{"compound": "C vacancy close to the SiO₂/4H-SiC interface, SiO₂ covering both polar faces of the 4H-SiC", "system": "within the 4H-SiC layer, 1.3 Å from its Si-polar (0001) face adjoining SiO₂ at interface 1, site bonded to 4 Si", "method": "HSE", "remark": "one site in one model; a metastable level; includes a wider rearrangement of the stack; this method missed its lab check; includes rebonding", "optical charge-transition level from charge -1 to 0, relative to the 4H-SiC VBM [eV]": 1.67, "reorganisation energy released in charge state 0 after vertical charge transition from -1 [eV]": 1.21, "configuration coordinate displacement ΔQ for the 0/-1 transition [amu^½ Å]": 9.7}